- YIrGa5 (space group P4/mmm): hybrid DFT (HSE06) calculated band gap 0.00 eV